Calculated properties

Ba₂CuZnFe₂F₁₄ (C2/c)
functional: r2SCAN+U
magnetization: 0.40 T

Ba₃La₇Cr₇Ti₃O₃₀ (P1)
functional: r2SCAN+U
magnetization: 0.058 T

Tl₂NiBr₅ (I4mm)
functional: r2SCAN+U+rVV10
magnetization: 0.047 T

USn2Se4 (Pbam)
functional: r2SCAN+rVV10
magnetization: 0.11 T